| Formula | System | Method | Remark | Result |
|---|---|---|---|---|
| Si–H bond-breaking reaction of SiF₃-H with water in the aqueous phase | 3 further explicit waters, in pure water, associative path | LC-ωPBE-D3(BJ)/SMD//B3LYP-D4 | this method missed its lab check | Δ‡G at 25 °C (greatest increase from the reactants or any preceding local minimum) 61.9 kJ mol⁻¹; log₁₀(k_TST/s⁻¹) per bond (pure H₂O, 25 °C) 2.0 |
| the aqueous cleavage of the Ge-Ge bond of GeH(GeH3)(OH)-GeH3 (a cluster model of germanium) by water | 3 further explicit waters, in pure water, an alternative to the lowest path found, direct path with no adduct | ωB97M-V/SMD//B3LYP-D4 | this method missed its lab check; the vibrations don't confirm a saddle; ωB97M-V's barriers for Ge and SiGe are far above those from measured etch rates | Δ‡G at 25 °C (greatest increase from the reactants or any preceding local minimum) 142.9 kJ mol⁻¹ |
| aqueous cleavage of the Si-O bond of Si(OH)2-O in the ring Si(OH)2O(Si(OH)2O)2 (a cluster model of strained SiO2) by HF2⁻ | 3 further explicit waters, etchant at 1 mol/L, associative path | LC-ωPBE-D3(BJ)/SMD//B3LYP-D4 | this method missed its lab check | Δ‡G at 25 °C (greatest increase from the reactants or any preceding local minimum) 49.2 kJ mol⁻¹; decadic logarithm of the Eyring–Polanyi rate per bond in s⁻¹ at 25 °C with etchant at 1 mol dm⁻³ 4.2 |
| the aqueous cleavage of the Si-Si bond of SiHF2-SiH3 (a cluster model of silicon) by OH⁻ | 3 further explicit waters, etchant at 1 mol/L, an alternative to the lowest path found, associative path | LC-ωPBE-D3(BJ)/SMD//B3LYP-D4 | this method missed its lab check; rough, as a constrained structure stands in for a saddle | Δ‡G at 25 °C (greatest increase from the reactants or any preceding local minimum) 67.2 kJ mol⁻¹ |
| cleavage of the Al–Sb bond by H₃PO₄ in water for the Al(OH)₂(H₂O)-SbH₂ cluster model of AlSb | 3 further explicit waters, etchant at 1 mol/L, a path on which the metal first binds the new group | ωB97M-V/SMD//B3LYP-D4 | this method missed its lab check; the metal has fewer neighbors than in many solids, so may react far more easily than its film; the metal may hold too few waters; ωB97M-V's barriers on metals are below measured ones | Δ‡G at 25 °C (greatest increase from the reactants or any preceding local minimum) 34.9 kJ mol⁻¹; decadic logarithm of the Eyring–Polanyi rate per bond in s⁻¹ at 25 °C with etchant at 1 mol dm⁻³ 6.7 |
| wet-etch step in which aqueous F⁻ breaks the In-O bond of the In₂O₃ cluster model InF₂(H₂O)-OIn(OH)₂(H₂O) | 3 further explicit waters, etchant at 1 mol/L, a path on which the metal first binds the new group | LC-ωPBE-D3(BJ)/SMD//B3LYP-D4 | this method missed its lab check; the metal has fewer neighbors than in many solids, so may react far more easily than its film; the metal may hold too few waters; ωB97M-V's barriers on metals are below measured ones; forms with a further bridge, which can be much lower, were left out | Δ‡G at 25 °C (greatest increase from the reactants or any preceding local minimum) 51.8 kJ mol⁻¹; decadic logarithm of the Eyring–Polanyi rate per bond in s⁻¹ at 25 °C with etchant at 1 mol dm⁻³ 3.7 |
| the aqueous cleavage of the Si-O bond of Si(OH)-O at a corner of the cube Si8O12, whose other corners bear H (a cluster model of SiO2) by water | 3 further explicit waters, in pure water, an alternative to the lowest path found, associative path | ωB97M-V/SMD//B3LYP-D4 | this method missed its lab check | Δ‡G at 25 °C (greatest increase from the reactants or any preceding local minimum) 102.3 kJ mol⁻¹ |
| Sn(OH)₃–OSn(OH)₃ + H₃O⁺(aq) (Sn–O acid hydrolysis, SnO₂ cluster model) | 3 further explicit waters, etchant at 1 mol/L, hydrolysis | ωB97M-V/SMD//B3LYP-D4 | this method missed its lab check; the metal has fewer neighbors than in many solids, so may react far more easily than its film; the metal may hold too few waters; ωB97M-V's barriers on metals are below measured ones; forms with a further bridge, which can be much lower, were left out | Δ‡G at 25 °C (greatest increase from the reactants or any preceding local minimum) 48.7 kJ mol⁻¹; decadic logarithm of the Eyring–Polanyi rate per bond in s⁻¹ at 25 °C with etchant at 1 mol dm⁻³ 4.3 |
| splitting of the Si–N linkage of Si(NHSiH₃)(OSiH₃)(OH)-NHSiH₃ (a molecular model of silicon oxynitride) by a molecule of H₃PO₄ in aqueous media | 3 further explicit waters, etchant at 1 mol/L, associative path | ωB97M-V/SMD//B3LYP-D4 | this method missed its lab check; ωB97M-V's Si-N barriers are far below those from measured etch rates | Δ‡G at 25 °C (greatest increase from the reactants or any preceding local minimum) 45.0 kJ mol⁻¹; decadic logarithm of the Eyring–Polanyi rate per bond in s⁻¹ at 25 °C with etchant at 1 mol dm⁻³ 4.9; dilute-limit log k at 25 °C (k = second-order Eyring rate constant per bond in M⁻¹ s⁻¹) 4.9 |
| aqueous cleavage of the Si-C bond of Si(OH)3-CH2OH (a cluster model of a low-k film, as made or after a plasma) by acid hydrolysis with H3O⁺ | 3 further explicit waters, etchant at 1 mol/L, an alternative to the lowest path found, associative path | DLPNO-CCSD(T)/CBS//B3LYP-D4 plus ωB97M-V/SMD solvation | this method missed its lab check; probably too high, as the hydronium must stay beside the bond | Δ‡G at 25 °C (greatest increase from the reactants or any preceding local minimum) 203.5 kJ mol⁻¹ |
| aqueous-phase reaction of H2O with GeH₂(OH)-GeH₃ (Ge cluster model) that breaks the Ge-Ge bond | 3 further explicit waters, in pure water, direct path with no adduct | LC-ωPBE-D3(BJ)/SMD//B3LYP-D4 | this method missed its lab check; ωB97M-V's barriers for Ge and SiGe are far above those from measured etch rates | Δ‡G at 25 °C (greatest increase from the reactants or any preceding local minimum) 160.1 kJ mol⁻¹; log₁₀(k_TST/s⁻¹) per bond (pure H₂O, 25 °C) -15.3 |
| aqueous Ge-Si scission with OH⁻ as the etching species (GeH(SiH₃)F-SiH₃ cluster for SiGe) | 3 further explicit waters, etchant at 1 mol/L, associative path | LC-ωPBE-D3(BJ)/SMD//B3LYP-D4 | this method missed its lab check; rough, as its top isn't a saddle; a lower path may exist; ωB97M-V's barriers for Ge and SiGe are far above those from measured etch rates | Δ‡G at 25 °C (greatest increase from the reactants or any preceding local minimum) 171.6 kJ mol⁻¹; decadic logarithm of the Eyring–Polanyi rate per bond in s⁻¹ at 25 °C with etchant at 1 mol dm⁻³ -17.3 |
| breaking of the silicon-silicon bond in SiH₂(SiH₃)-SiH₃ (a molecular model of silicon) by the OH⁻ ion in water | 3 further explicit waters, etchant at 1 mol/L, associative path | r2SCAN-D4/SMD//B3LYP-D4 | this method missed its lab check | Δ‡G at 25 °C (greatest increase from the reactants or any preceding local minimum) 56.4 kJ mol⁻¹; decadic logarithm of the Eyring–Polanyi rate per bond in s⁻¹ at 25 °C with etchant at 1 mol dm⁻³ 2.9 |
| aqueous cleavage of the Si-O bond of SiF2-O in the ring SiF2O(SiH2O)3 (a cluster model of SiO2) by water | 3 further explicit waters, in pure water, an alternative to the lowest path found, associative path | PBE0-D3(BJ)/SMD//B3LYP-D4 | this method missed its lab check | Δ‡G at 25 °C (greatest increase from the reactants or any preceding local minimum) 47.5 kJ mol⁻¹ |
| aqueous cleavage of the Ge-Ge bond of Ge(GeH3)(OH)2-GeH3 (a cluster model of germanium) by water (helped by ethylenediamine) | 3 further explicit waters, etchant at 1 mol/L, associative path | r2SCAN-D4/SMD//B3LYP-D4 | this method missed its lab check; ωB97M-V's barriers for Ge and SiGe are far above those from measured etch rates | Δ‡G at 25 °C (greatest increase from the reactants or any preceding local minimum) 74.1 kJ mol⁻¹; decadic logarithm of the Eyring–Polanyi rate per bond in s⁻¹ at 25 °C with etchant at 1 mol dm⁻³ -0.2 |
| the aqueous cleavage of the Ga-N bond of Ga(OH)2(H2O)-NHGa(OH)2(H2O) (a cluster model of GaN) by water (helped by NH3) | 3 further explicit waters, etchant at 1 mol/L, hydrolysis | ωB97M-V/SMD//B3LYP-D4 | this method missed its lab check; the metal has fewer neighbors than in many solids, so may react far more easily than its film; the metal may hold too few waters; ωB97M-V's barriers on metals are below measured ones; forms with a further bridge, which can be much lower, were left out | Δ‡G at 25 °C (greatest increase from the reactants or any preceding local minimum) 65.1 kJ mol⁻¹; decadic logarithm of the Eyring–Polanyi rate per bond in s⁻¹ at 25 °C with etchant at 1 mol dm⁻³ 1.4 |
| wet-etch step in which aqueous F⁻ breaks the Si-Ge bond of the SiGe cluster model SiHF₂-GeH₃ | 3 further explicit waters, etchant at 1 mol/L, associative path | LC-ωPBE-D3(BJ)/SMD//B3LYP-D4 | this method missed its lab check; ωB97M-V's barriers for Ge and SiGe are far above those from measured etch rates | Δ‡G at 25 °C (greatest increase from the reactants or any preceding local minimum) 66.0 kJ mol⁻¹; decadic logarithm of the Eyring–Polanyi rate per bond in s⁻¹ at 25 °C with etchant at 1 mol dm⁻³ 1.2 |
| Si-Si bond oxidation by H₂O₂ in water (silicon cluster model SiH₂(OH)-Si(OH)₃) | 3 further explicit waters, etchant at 1 mol/L, multistep oxidation | ωB97M-V/C-PCM//B3LYP-D4 | this method missed its lab check | Δ‡G at 25 °C (greatest increase from the reactants or any preceding local minimum) 86.0 kJ mol⁻¹; decadic logarithm of the Eyring–Polanyi rate per bond in s⁻¹ at 25 °C with etchant at 1 mol dm⁻³ -2.3 |
| aqueous cleavage of the Sn-O bond of Sn(OH)3-OSn(OH)2CH3 (a cluster model of a tin-oxo resist) by water | 3 further explicit waters, in pure water, hydrolysis | ωB97M-V/SMD//B3LYP-D4 | this method missed its lab check; the metal has fewer neighbors than in many solids, so may react far more easily than its film; the metal may hold too few waters; ωB97M-V's barriers on metals are below measured ones; forms with a further bridge, which can be much lower, were left out | Δ‡G at 25 °C (greatest increase from the reactants or any preceding local minimum) 40.8 kJ mol⁻¹; log₁₀(k_TST/s⁻¹) per bond (pure H₂O, 25 °C) 5.6 |
| aqueous cleavage of the Si-Si bond of Si(OH)3-SiH2BH3⁻ (a cluster model of boron-doped silicon) by F⁻ | 3 further explicit waters, etchant at 1 mol/L, associative path | ωB97M-V/SMD//B3LYP-D4 | this method missed its lab check; continuum solvation is poor at so high a charge | Δ‡G at 25 °C (greatest increase from the reactants or any preceding local minimum) 114.2 kJ mol⁻¹; decadic logarithm of the Eyring–Polanyi rate per bond in s⁻¹ at 25 °C with etchant at 1 mol dm⁻³ -7.2; dilute-limit log k at 25 °C (k = second-order Eyring rate constant per bond in M⁻¹ s⁻¹) -7.2 |
| the aqueous cleavage of the Si-Si bond of SiH2(OH)-SiH2PH2 (a cluster model of phosphorus-doped silicon) by OH⁻ | 3 further explicit waters, etchant at 1 mol/L, associative path | ωB97M-V/C-PCM//B3LYP-D4 | this method missed its lab check | Δ‡G at 25 °C (greatest increase from the reactants or any preceding local minimum) 45.7 kJ mol⁻¹; decadic logarithm of the Eyring–Polanyi rate per bond in s⁻¹ at 25 °C with etchant at 1 mol dm⁻³ 4.8 |
| Si-H bond cleavage in Si(GeH₃)(OH)₂-H (SiGe cluster model) by aqueous HF | 3 further explicit waters, etchant at 1 mol/L, associative path | DLPNO-CCSD(T)/CBS//B3LYP-D4 plus ωB97M-V/SMD solvation | this method missed its lab check | Δ‡G at 25 °C (greatest increase from the reactants or any preceding local minimum) 75.8 kJ mol⁻¹; decadic logarithm of the Eyring–Polanyi rate per bond in s⁻¹ at 25 °C with etchant at 1 mol dm⁻³ -0.5 |
| Si–Si bond rupture in aqueous medium with F⁻ as the etching species (silicon represented by the cluster SiH₂(OH)–SiH₂OH) | 3 further explicit waters, etchant at 1 mol/L, associative path | r2SCAN-D4/SMD//B3LYP-D4 | this method missed its lab check | Δ‡G at 25 °C (greatest increase from the reactants or any preceding local minimum) 62.6 kJ mol⁻¹; decadic logarithm of the Eyring–Polanyi rate per bond in s⁻¹ at 25 °C with etchant at 1 mol dm⁻³ 1.8 |
| OH⁻-induced rupture of the Si–C bond of Si(OH)F₂-CH₂SiH₃ (a molecular model of SiC or SiCO) in aqueous media | 3 further explicit waters, etchant at 1 mol/L, associative path | r2SCAN-D4/SMD//B3LYP-D4 | this method missed its lab check | Δ‡G at 25 °C (greatest increase from the reactants or any preceding local minimum) 117.4 kJ mol⁻¹; decadic logarithm of the Eyring–Polanyi rate per bond in s⁻¹ at 25 °C with etchant at 1 mol dm⁻³ -7.8 |
| splitting of the Si–O linkage of Si(OSiH₃)₂(NH₂)-OSiH₃ (a molecular model of silicon oxynitride) by a molecule of HF in aqueous media | 3 further explicit waters, etchant at 1 mol/L, associative path | LC-ωPBE-D3(BJ)/SMD//B3LYP-D4 | this method missed its lab check; probably overstates the barrier, as another protonated group would leave first | Δ‡G at 25 °C (greatest increase from the reactants or any preceding local minimum) 41.3 kJ mol⁻¹; decadic logarithm of the Eyring–Polanyi rate per bond in s⁻¹ at 25 °C with etchant at 1 mol dm⁻³ 5.6 |
| aqueous cleavage of the Si-N bond of SiCl(OH)2-NHSiH3 (a cluster model of nitride with leftover Cl) by water (helped by H3PO4) | 3 further explicit waters, etchant at 1 mol/L, associative path | ωB97M-V/SMD//B3LYP-D4 | this method missed its lab check; ωB97M-V's Si-N barriers are far below those from measured etch rates | Δ‡G at 25 °C (greatest increase from the reactants or any preceding local minimum) 48.8 kJ mol⁻¹; decadic logarithm of the Eyring–Polanyi rate per bond in s⁻¹ at 25 °C with etchant at 1 mol dm⁻³ 4.2; dilute-limit log k at 25 °C (k = second-order Eyring rate constant per bond in M⁻¹ s⁻¹) 4.2 |
| aqueous cleavage of the Si-O bond of Si(C2H5)(OH)2-OSiH3 (a cluster model of a low-k film or a silane's monolayer) by H3PO4 | 3 further explicit waters, etchant at 1 mol/L, associative path | PBE0-D3(BJ)/SMD//B3LYP-D4 | this method missed its lab check | Δ‡G at 25 °C (greatest increase from the reactants or any preceding local minimum) 77.5 kJ mol⁻¹; decadic logarithm of the Eyring–Polanyi rate per bond in s⁻¹ at 25 °C with etchant at 1 mol dm⁻³ -0.8 |
| Zn-O bond cleavage in Zn(OH)(H₂O)₂-OZn(OH)(H₂O)₂ (a cluster model for In, Ga, Zn or Sn oxides such as IGZO or ITO) by OH⁻ in aqueous solution | 3 further explicit waters, etchant at 1 mol/L, hydrolysis | ωB97M-V/C-PCM//B3LYP-D4 | this method missed its lab check; the metal has fewer neighbors than in many solids, so may react far more easily than its film; the metal may hold too few waters; ωB97M-V's barriers on metals are below measured ones; forms with a further bridge, which can be much lower, were left out | Δ‡G at 25 °C (greatest increase from the reactants or any preceding local minimum) 41.7 kJ mol⁻¹; decadic logarithm of the Eyring–Polanyi rate per bond in s⁻¹ at 25 °C with etchant at 1 mol dm⁻³ 5.5 |
| aqueous cleavage of the Si-H bond of Si(BH3⁻)(SiH3)(OH)-H (a cluster model of silicon with boron) by F⁻ | 3 further explicit waters, etchant at 1 mol/L, an alternative to the lowest path found, associative path | ωB97M-V/C-PCM//B3LYP-D4 | this method missed its lab check; continuum solvation is poor at so high a charge | Δ‡G at 25 °C (greatest increase from the reactants or any preceding local minimum) 108.4 kJ mol⁻¹ |
| attack of NH₃ on Sn(CH₃)(OH)₂-OSn(OH)₂CH₃ (a cluster representing a tin-oxo resist) that breaks the Sn–O bond in water | 3 further explicit waters, etchant at 1 mol/L, a path on which the metal first binds the new group | PBE0-D3(BJ)/SMD//B3LYP-D4 | this method missed its lab check; the metal has fewer neighbors than in many solids, so may react far more easily than its film; the metal may hold too few waters; ωB97M-V's barriers on metals are below measured ones; forms with a further bridge, which can be much lower, were left out | Δ‡G at 25 °C (greatest increase from the reactants or any preceding local minimum) 26.4 kJ mol⁻¹; decadic logarithm of the Eyring–Polanyi rate per bond in s⁻¹ at 25 °C with etchant at 1 mol dm⁻³ 8.2 |
| Ge-Sn oxidation reaction of GeF₃-SnH₃ (a molecular model of GeSn) with aqueous peroxyacetic acid | 3 further explicit waters, etchant at 1 mol/L, an alternative to the lowest path found, multistep oxidation | LC-ωPBE-D3(BJ)/SMD//B3LYP-D4 | this method missed its lab check; rough, as a constrained structure stands in for a saddle | Δ‡G at 25 °C (greatest increase from the reactants or any preceding local minimum) 113.2 kJ mol⁻¹ |
| Hf–N bond scission by HCl(aq) in the Hf(OH)₃-NH₂ cluster model of an oxidized Hf nitride surface | 3 further explicit waters, etchant at 1 mol/L, its parts already together, a path on which the metal first binds the new group | ωB97M-V/C-PCM//B3LYP-D4 | this method missed its lab check; the metal has fewer neighbors than in many solids, so may react far more easily than its film; the metal may hold too few waters; ωB97M-V's barriers on metals are below measured ones | Δ‡G at 25 °C (greatest increase from the reactants or any preceding local minimum) 66.1 kJ mol⁻¹; decadic logarithm of the Eyring–Polanyi rate per bond in s⁻¹ at 25 °C with the pre-formed etchant complex at 1 mol dm⁻³ 1.2 |